Computed values

crystal & symmetry & case & functional & result & lab value \\
\hline
rhombohedral bismuth(III) telluride & #166 & temperature: 300 & Boltzmann equation in r²SCAN+D4 & mean lattice thermal conductivity at 300 K by the Boltzmann equation in r2SCAN 1.71 W/(m K); lattice thermal conductivity in its worst direction at 300 K by the Boltzmann equation in r2SCAN 0.72 W/(m K); ratio of the best direction's lattice thermal conductivity to the worst's at 300 K by the Boltzmann equation in r2SCAN 3.04; mean width of the phonons, as a share of their frequency, at 300 K by the Boltzmann equation in r2SCAN 2.40 %; share of the lattice thermal conductivity that is tunnelling between modes at 300 K by the Boltzmann equation in r2SCAN 6.00 % & thermal conductivity = 2 W/(m K) (bulk) \\
orthorhombic NaIn$_2$Ga(001) surface & #62 & - & r²SCAN+rVV10 & surface energy 0.61 J/m² & - \\
orthorhombic SrRh$_5$As$_2$ & #71 & - & r2SCAN & volume 16.8 Å³ per atom & - \\
monoclinic rubidium tetratitanate (Rb$_2$Ti$_4$O$_9$) & #12 & gap: own, wavelength: 589, thickness: 500 & r2SCAN & calculated height of the onset of absorption above the band gap 0.08 eV; calculated Kane energy of the transition across the least direct gap 0.79 eV; refractive index at 589 nm 2.09; birefringence at 589 nm 0.097 & - \\
monoclinic Na$_2$Pd$_2$Sb(110) surface & #15 & - & r2SCAN & surface energy 0.56 J/m² & - \\
SrIrIn2 & Cmcm & (112) surface & r²SCAN+rVV10 & work function 3.63 eV & - \\
orthorhombic Cs$_2$Se$_3$ & #36 & - & r²SCAN+rVV10 & shear modulus 8 GPa; Young's modulus 19 GPa & - \\
tetragonal CuGa$_3$As$_2$Te$_2$(001) surface & #115 & - & r²SCAN+rVV10 & surface energy 0.56 J/m² & - \\
tetragonal Sc$_2$TiIr$_5$B$_2$(311) surface & #127 & - & r2SCAN & surface energy 2.32 J/m² & - \\
zircon-type YAsO4 & I41/amd & - & r²SCAN, quasi-harmonic to first order & mean linear thermal expansion at 300 K by r2SCAN 3.8 10⁻⁶/K; mean linear thermal expansion from 300 to 1000 K by r2SCAN 4.9 10⁻⁶/K; mean Grüneisen parameter at 300 K by r2SCAN 0.65; thermal pressure coefficient at 300 K by r2SCAN 1.51 MPa/K & - \\
Bi2SiO5 & Cmc21 & - & r²SCAN+rVV10 & shear modulus 53 GPa; Young's modulus 133 GPa & - \\
Mg2Ga2S5 & P-3m1 & - & r²SCAN+rVV10 & lattice thermal conductivity along a at 300 K by the Boltzmann equation in r2SCAN 14.17 W/(m K); lattice thermal conductivity along b at 300 K by the Boltzmann equation in r2SCAN 14.17 W/(m K); lattice thermal conductivity along c at 300 K by the Boltzmann equation in r2SCAN 1.49 W/(m K); free path beyond which half of the heat is carried at 300 K by the Boltzmann equation in r2SCAN 42.7 nm; mean lattice thermal conductivity with one isotope of each element at 300 K by the Boltzmann equation in r2SCAN 10.20 W/(m K); share of the heat-carrying phonons' scattering that is by four-phonon collisions at 300 K by the Boltzmann equation in r2SCAN 7.1 % & - \\
cubic Sr$_6$HfO$_8$(311) surface & #225 & - & r2SCAN & surface energy 1.16 J/m² & - \\
orthorhombic YMg$_4$Pd & #63 & - & r2SCAN & volume 22.6 Å³ per atom & - \\
SrZnSb2 & Pnma & - & HSE06, intrinsic part, bands filled at 300 K & spin Hall conductivity in HSE06 152 ħ/e S/cm; spin Hall conductivity in HSE06 with the spin along its own flow 74 ħ/e S/cm & - \\
monoclinic Cu$_2$In$_2$SeS$_3$ & #5 & - & r2SCAN & electron-phonon coupling λ with 0.1 holes per atom in r2SCAN 0.18; logarithmic mean energy of the phonons that couple with 0.1 holes per atom in r2SCAN 12.6 meV; superconducting temperature by anisotropic theory with 0.1 holes per atom in r2SCAN 0.0 K; superconducting temperature with 0.1 holes per atom in r2SCAN 0.0 K & - \\